Calculations on Sc<sub>4</sub>O<sub>4</sub>Se<sub>3</sub> (Amm2) with HSE06 + spin-orbit coupling yield an undoped conductivity σ divided by scattering time τ at 600 K of 4.3e-05 ×10¹⁸ per Ω m s.
With r²SCAN + spin-orbit coupling, we obtain for InLaS<sub>3</sub> (Pnma) (remark: The undoped crystal's own electrons and holes change the coefficient by 10 μV/K or more up to 10¹⁸ per cm³ at 900 K, and the second set's often at heavier doping and lower temperature too. Those values hang on the gap, and on giving electrons and holes the same relaxation time. r2SCAN usually makes a gap too narrow. HSE06 gives these bands a gap of 1.79 eV) an undoped conductivity σ divided by scattering time τ at 600 K of 2.8e-05 ×10¹⁸ per Ω m s.